First-principles data

CsBaAu₂Sb₂ (cesium barium gold antimonide) (No. 164); r²SCAN+rVV10 (remark: 35% if the elements aren't told apart); share of the equilibrium shape on its main form of face: 22 %
NaMg₂Zr₂N (sodium magnesium zirconium nitride) (No. 164); DFT (r2SCAN); share of the equilibrium shape on its main form of face: 49 %; elongation of the equilibrium shape: 1; sphericity of the equilibrium shape: 0.82; formation energy of a 5 nm particle: -0.482 eV per atom
Sc6Sb5Se (C2/m); r²SCAN+rVV10 (remark: 100% if the elements aren't told apart); share of the equilibrium shape on its main form of face: 67 %
Pd₆Te (palladium telluride) (No. 166); DFT (r2SCAN) (remark: 37% if the elements aren't told apart); share of the equilibrium shape on its main form of face: 24 %
Sc₅As₄Se (No. 71); r²SCAN+rVV10 (remark: 97% if the elements aren't told apart); share of the equilibrium shape on its main form of face: 63 %
Cu₂Si₂O₅ (No. 97); r²SCAN+U+rVV10; share of the equilibrium shape on its main form of face: 65 %; elongation of the equilibrium shape: 1
Cs18Br19 (P2/m); r²SCAN+rVV10; share of the equilibrium shape on its main form of face: 62 %; flatness of the equilibrium shape: 3.11; elongation of the equilibrium shape: 1.01; formation energy of a 5 nm particle: -1.925 eV per atom
Rb₄Na₂Li₂SrCa₇I₂₄ (No. 1); r²SCAN+rVV10 (remark: with most of the surface rearranged); share of the equilibrium shape on its main form of face: 57 %